Calculated properties

[DFT (r2SCAN)] Ta2Si (space group P-62m): ρ_calc = 13.34 g/cc, formation energy ΔE_cp relative to the most competing phases = 142 meV per atom, energy of cohesion = 7.33 eV atom⁻¹, D(E_F) = 0.96 per eV per atom; vs measured: Ta2Si (C16, I4/mcm): density = 13.5 g/cm³
[DFT (r2SCAN)] hexagonal AlNiY (space group P-62m): ρ_calc = 5.35 g/cc, formation energy ΔE_cp relative to the most competing phases = 8 meV per atom, energy of cohesion = 4.71 eV atom⁻¹, D(E_F) = 0.78 per eV per atom